Within optPBE-vdW, a neutral germanium interstitial in Cu2Sr3Ge3 [Cmcm] (supercell of 32 atoms) is found to have an electronic density of states near the Fermi level (within about 0.4 eV) of 0.497 states/eV per atom.
Within DFT (r2SCAN), NiSe [R-3m] (remark: doubtful: it includes the strain energy of another functional's geometry) is found to have a formation energy from the elements of -0.30 eV/atom. Experiment gives NiSe (phase not stated) a formation enthalpy of -74.893 kJ/mol.
A sheet of CaI2 [R-3m] (2 layers) was studied in DFT-PBEsol, where its ionization potential (IP) equals 6.73 eV.
Within PBEsol+DMFT, RhCo6Pt [P4/mmm] is found to have a calculated energy band gap of 0.00 eV.
A (001)-oriented surface of PtY2Si [P2_1/m] (d_slab = 14.6 Å) was studied in DFT-PBEsol, where its surface energy γ equals 1.34 J/m2.
The (100) surface of In5N2P2Sb [I-4m2] (3.9 Å film) was studied in DFT-PBEsol, where its calculated smallest direct gap equals 0.177 eV.
Within AM05, Mg substituting for Sc (site 2 of 2) in YSc4AlN6 [Pmmm] (1 in 8) is found to have a calculated maximum gap around the Fermi energy of 0.403 eV and a calculated energy of the lowest unoccupied state relative to the highest occupied state of 0.000 eV.
Within BEEF-vdW, a (11-20)-oriented surface of CoIr3 [R-3m] (d_slab = 6.7 Å) is found to have an electronic density of states near the Fermi level (within about 0.2 eV) of 1.345 states/eV per atom, a spin polarisation near the Fermi level of -9.72 % and a maximum spin magnetic moment on a single atom of 1.829 Bohr magnetons.
A (010)-oriented surface of ordered Ta0.5Nb0.5W3 [Imm2] (d_slab = 11.2 Å) was studied in DFT (r2SCAN), where its surface energy γ equals 3.32 J/m2.
A neutral missing thallium atom in GaTlF6 [R-3] (supercell of 32 atoms) was studied in MS-B86bl, where its total spin moment per cell equals 3 Bohr magnetons and its maximum spin magnetic moment on a single atom equals 0.379 Bohr magnetons.
Al6GaAg2 [C2/m] was studied in DFT (r2SCAN), where its unit cell dimension a equals 9.322 Å, its cell parameter along the b axis equals 8.621 Å, its c equals 4.079 Å, its mass per unit volume equals 4.989 g/cm^3, its mean nearest-neighbour (NN) spacing equals 2.811 Å and its angle between the a and c axes of the conventional cell equals 114.7 °.
A slab cut parallel to the (0001) plane of Ag2Pt3 (roughly 12 Å in thickness, outermost Pt sites occupied by Ni) was studied in PBEsol+SOC, where its electronic density of states near the Fermi level (within about 0.2 eV) equals 1.546 states/eV per atom, its maximum spin magnetic moment on a single atom equals 0.581 Bohr magnetons and its maximum magnitude of the site-projected orbital moment equals 0.083 Bohr magnetons.